{"compound": "neutral complex [Nb(O2)2(OH)(H2O)3] in water", "system": "distorted dodecahedral, singlet, ligand bound by 4 O; ligand, in any protonation state: peroxide", "method": "ωB97M-V/SMD//B3LYP-D4 with no outer waters", "intrinsic atomic orbital charge on Nb [e]": 1.79, "mean intrinsic atomic orbital charge per O2 ligand [e]": -0.96, "mean intrinsic atomic orbital charge per water ligand [e]": 0.19, "intrinsic atomic orbital charge on the hydroxide ligand [e]": -0.45, "intrinsic atomic orbital charge on the most positive H [e]": 0.444}
{"compound": "aqueous [NbO(C2H3O2)(OH)3(H2O)]⁻ ion", "system": "distorted octahedral, singlet, ligand bound by 1 carboxyl O; ligand, in any protonation state: acetate", "method": "ωB97M-V/SMD//B3LYP-D4 with no outer waters", "intrinsic atomic orbital charge on Nb [e]": 1.79, "intrinsic atomic orbital charge on the acetate ligand [e]": -0.62, "intrinsic atomic orbital charge on the oxo ligand [e]": -0.74, "mean intrinsic atomic orbital charge per hydroxide ligand [e]": -0.48, "intrinsic atomic orbital charge on the water ligand [e]": 0.01, "intrinsic atomic orbital charge on the most positive H [e]": 0.413}
{"compound": "neutral complex [NbCl5(H2O)] in water", "system": "octahedral coordination, spin singlet", "method": "ωB97M-V/SMD//B3LYP-D4 with no outer waters", "intrinsic atomic orbital charge on Nb [e]": 1.28, "mean intrinsic atomic orbital charge per Cl ligand [e]": -0.30, "intrinsic atomic orbital charge on the water ligand [e]": 0.23, "intrinsic atomic orbital charge on the most positive H [e]": 0.456}
{"compound": "aqueous [NbOCl2(OH)3]²⁻", "system": "distorted octahedral, singlet", "method": "ωB97M-V/SMD//B3LYP-D4 with no outer waters", "intrinsic atomic orbital charge on Nb [e]": 1.68, "mean intrinsic atomic orbital charge per Cl ligand [e]": -0.73, "mean intrinsic atomic orbital charge per hydroxide ligand [e]": -0.50, "intrinsic atomic orbital charge on the oxo ligand [e]": -0.72, "intrinsic atomic orbital charge on the most positive H [e]": 0.384}
{"compound": "neutral complex [NbO(C2H6O7P2)(OH)(H2O)2] in water", "system": "distorted octahedral, singlet, ligand bound by 2 phosphoryl O, protonated at alcohol O and phosphoryl O ×2; ligand, in any protonation state: 1-hydroxyethane-1,1-diphosphonate", "method": "ωB97M-V/SMD//B3LYP-D4 with no outer waters", "intrinsic atomic orbital charge on Nb [e]": 1.83, "intrinsic atomic orbital charge on the 1-hydroxyethane-1,1-diphosphonate ligand [e]": -1.14, "mean intrinsic atomic orbital charge per water ligand [e]": 0.15, "intrinsic atomic orbital charge on the hydroxide ligand [e]": -0.35, "intrinsic atomic orbital charge on the oxo ligand [e]": -0.63, "intrinsic atomic orbital charge on the most positive H [e]": 0.455}